Calculated properties

* (0001) AlGeO3 surface (No. 162), Ge termination above 3 O, from the bulk band edges: HSE VBM depth below vacuum 6.8 eV
* ordered Mg0.5Zn0.5O (No. 166), fluorine on the oxygen site (F_O), defect formation energy minimized over growth conditions: r²SCAN with HSE06 band edges energy of defect formation with the Fermi level at the gap centre -0.13 eV
* 2H-WSe2, vanadium on the tungsten site: HSE zero-phonon line (ZPL) for electron capture at q = 0 1.18 eV, dFC (electron capture, initial charge state 0) 0.01 eV, emission peak energy for radiative electron capture in charge state 0 1.17 eV, PL FWHM (300 K, electron capture, initial charge 0) 0.06 eV
* CdxV1−xS (x = 0.938) (No. 186), random solid solution: r²SCAN+rVV10 alloy formation energy relative to the end members 11.1 meV per atom, regular-solution interaction parameter 0.379 eV per shared site, net spin magnetic moment per atom 0.09 μB per atom, ρ 4.71 g/cm^3, relative volume of mixing ΔV_mix/V_Vegard 0.3 %
* (011) K6ZnBi5 surface (No. 59), KBi termination above K: r²SCAN+rVV10 directionally averaged tensile surface stress 0.1 N/m
* ScIn(AsO4)2 (I-4m2), (110) surface, ending in 2 O over ScAs, from the bulk band edges: HSE electron affinity (EA) 4.7 eV
* Ti4AlBi2 (I4/mcm), (101) surface, ending in Ti over Bi: r²SCAN surface energy 1.3 J m-2
* HP3-SiS2, missing sulfur atom (v_S), defect formation energy minimized over growth conditions: r²SCAN with HSE06 band edges energy of defect formation with the Fermi level at the gap centre 1.41 eV
* V2O5 (Pnma), (100) surface, ending in O over VO2, from the bulk band edges: HSE electron affinity (EA) 5.6 eV [experiment: V2O5 (Pmmn): electron affinity 6.46 eV]
* Li5TaO5 (No. 12), carbon on the oxygen site (C_O), Wyck. 2d, x/a = 0, y/b = 0.5, z/c = 0.5: r²SCAN with HSE06 band edges (remark: further charges may be stable) trap level Et − Ev (-/2-) 3.20 eV, trap depth Ec − Et (-/2-) 2.16 eV
* (110) BaZn13 surface (No. 226), half a plane of BaZn termination above Zn: r²SCAN outward displacement of the outermost Ba atoms relative to the slab centre 0.03 Å, outward displacement of the outermost Zn atoms relative to the slab centre -0.01 Å
* LuVxAs1−xO4 (x = 0.25) (No. 141), random solid solution: r²SCAN mean nearest-neighbour V–O distance 1.71 Å, mean nearest-neighbour As–O distance 1.69 Å
* (110) C15 ErAl2 surface, half a plane of Al termination above ErAl: r²SCAN outward displacement of the outermost Al atoms relative to the slab centre -0.17 Å
* ZnV2O2F8 (No. 2): r²SCAN+rVV10 E_exf 11.3 meV Å⁻², layer exfoliation energy (ΔE_exf) 23 meV per atom, ionisation energy I of the free-standing layer 10.00 eV, E_vac − E_CBM (monolayer) 6.42 eV
* (001) LiSrBS3 surface (No. 62), 3 S termination above SrB: r²SCAN height of occupied surface states above the valence-band maximum (VBM) 0.51 eV, directionally averaged tensile surface stress 0.1 N/m
* Si2(CN2)N2 (No. 41), tungsten interstitial (W_i), chemical potentials set by the host's decomposition products: r²SCAN with HSE06 band edges (remark: further charges may be stable) formation energy E_f of the defect with charge -2 for a Fermi level at the top of the valence band 14.08 eV, formation energy E_f of the defect with charge -3 for a Fermi level at the top of the valence band 19.06 eV
* HfSnS3 (No. 62), nitrogen on the sulfur site (N_S), Wyckoff 4c, x = 0.01, y = 0.25, z = 0.89, in the chemical potential limit that most favors the defect: r²SCAN+rVV10 with HSE06 band edges formation energy E_f of the defect with charge 0 for a Fermi level at the top of the valence band 1.53 eV, formation energy E_f of the defect with charge -1 for a Fermi level at the top of the valence band 1.55 eV
* BaZn3V2O8(OH)2 (R-3m), N on O's site, site 6c at 0 0 0.21: HSE (remark: By its imaginary polar vibration the perfect crystal would distort at 0 K, and these numbers are for the undistorted form) trap level Et − Ev (+/0) 0.77 eV, donor ionization energy (+/0) 3.89 eV, acceptor ionization energy (0/-) 1.44 eV, trap depth Ec − Et (0/-) 3.22 eV
* (001) ErSF surface (No. 129), S termination above Er, from the bulk band edges: r²SCAN (remark: 4f levels left out) VBM depth below vacuum 6.9 eV
* wurtzite AlN (No. 186), arsenic on the nitrogen site (As_N): HSE (remark: As_N can rearrange into a lower defect) trap level Et − Ev (3+/2+) 0.38 eV, trap depth Ec − Et (3+/2+) 5.22 eV, trap level Et − Ev (2+/+) 0.62 eV, trap depth Ec − Et (2+/+) 4.98 eV, trap level Et − Ev (+/0) 1.25 eV, donor ionization energy (+/0) 4.35 eV
* spurrite Ca5Si2O8(CO3), missing calcium atom (v_Ca), 4e (0.33, 0.01, 0.13): r²SCAN with HSE06 band edges (remark: further charges may be stable) number of unpaired electrons per defect of charge -1 1, number of unpaired electrons per defect of charge -2 0.00
* SrBiSbO6 (No. 162), random solid solution: HSE calculated electronic band gap 3.3 eV
* (001) NdPdSn surface (No. 62), PdSn termination above Nd: r²SCAN outward displacement of the outermost Sn atoms relative to the slab centre 0.02 Å, outward displacement of the outermost Pd atoms relative to the slab centre -0.34 Å
* (110) YRh3C surface (No. 221), YRhC termination above 2 Rh and, on the other side, 2 Rh termination above YRhC: r²SCAN γ_avg 2.24 J m-2, isotropic part of the mean tensile surface stress 2.8 N/m
* 4M-YSeF, zirconium on the yttrium site (Zr_Y), 2e (0.54, 0.25, 0.37): HSE trap level Et − Ev (+/0) 2.11 eV, donor ionization energy (+/0) 0.95 eV, acceptor ionization energy (0/-) 2.84 eV, trap depth Ec − Et (0/-) 0.21 eV
* ZnTe (No. 216), complex formed by chlorine on the tellurium site and nitrogen on the tellurium site (Cl_Te–N_Te): HSE association energy (Fermi level at the valence band maximum, energy cost of separating the pair) 0.54 eV, association energy (Fermi level in the middle of the gap, energy cost of separating the pair) 0.54 eV, association energy (neutral pair from neutral constituents, energy cost of separating the pair) 2.78 eV
* SrAgAsO4 (No. 63), missing silver atom (v_Ag): r²SCAN with HSE06 band edges (remark: further charges may be stable) PL FWHM (300 K, electron capture, initial charge 0) 0.67 eV
* SrMgCo2F8 (P2/m), (011) surface, ending in half a plane of MgF2 over F: r²SCAN+U surface energy 0.4 J m-2
* diamond cubic Si (Fd-3m), S on Si's site next to interstitial Cl: HSE association energy (Fermi level at the valence band maximum, energy cost of separating the pair) 0.57 eV, association energy (Fermi level in the middle of the gap, energy cost of separating the pair) 1.68 eV, association energy (Fermi level at the conduction band minimum, energy cost of separating the pair) 2.10 eV, association energy (neutral pair from neutral constituents, energy cost of separating the pair) 2.10 eV
* Fe2CuGe2 (Pmma), (100) surface, ending in half a plane of FeCu over FeGe2: r²SCAN surface energy 1.6 J m-2
* YPtSb (F-43m), Ge on Sb's site, in the growth that favours it most: r²SCAN with HSE06 band edges formation energy E_f of the defect with charge 0 for a Fermi level at the top of the valence band 0.47 eV, formation energy E_f of the defect with charge -1 for a Fermi level at the top of the valence band 0.48 eV
* (311) AlCr5Se8 surface (No. 216), Se (out of 3 Se) termination above Se, Al, 2 Cr (out of 3 Cr) and Cr and, on the other side, Cr (out of 3 Cr) termination above 2 Se (out of 3 Se) and Cr: r²SCAN γ_avg 0.62 J m-2, isotropic part of the mean tensile surface stress 0.4 N/m